| formula | space group | method | remark | formation energy [eV per atom] |
|---|---|---|---|---|
| HfAgAu3 | Amm2 | r²SCAN+SOC | doubtful: it includes the strain energy of another functional's geometry | -0.30 |
| MnGaGe | I4/mmm | MACE-MPA-0 (machine-learned potential) | - | -0.16 |
| Cu₄Ni | I4/m | PBEsol | - | 0.01 |
| Ca₄Pt₃ | R3̄m | WC | doubtful: it includes the strain energy of another functional's geometry | -0.80 |
| Hf₃Si | Pm3̄m | r²SCAN+SOC | doubtful: it includes the strain energy of another functional's geometry | -0.28 |
| SrLaNiO₄ | Cmcm | r2SCAN | - | -2.68 |
| Au₂CuAgS₈ | P2 | HSE06 | - | -0.02 |
| BaSnS₃ | Pnma | N12 | doubtful: it includes the strain energy of another functional's geometry | -1.05 |